At the optB88-vdW//rev-vdW-DF2 level, Ru–O bond scission in RuO(Me-amd)* to form Ru(Me-amd)* and O* on Ru(10-11) (Me-amd: N,N'-dimethylacetamidinate) (remark: this method puts whole depositions too far uphill) shows a ΔrE for separately adsorbed species of 0.04 eV. According to rev-vdW-DF2//r²SCAN+rVV10, the reaction Cl* + H* → HCl(g) (recombinative desorption) at neighbouring atoms of two dimers in one row (Si-Cl and Si-H) on otherwise H-covered Si(001)-2×1, with one Ga atom in the nearest like top site that isn't bonded to the site (no H on Ga, 2.36 nm² cell) (remark: not checked against measurements) has a reaction energy to the separated products of 3.09 eV. According to r²SCAN+rVV10//rev-vdW-DF2, the reaction Ti(CH3)* → Ti* + CH3* on Si-terminated TiSi(210) (axes b < c < a) (remark: this method puts whole depositions too far uphill) has a ΔrE for separately adsorbed species of 0.70 eV. According to r²SCAN+rVV10//rev-vdW-DF2, the reaction NH* + O* → OH* + N* on Ru/Si-terminated CsCl-type RuSi(110) (remark: not checked against measurements) has a ΔrE for separately adsorbed species of 0.84 eV.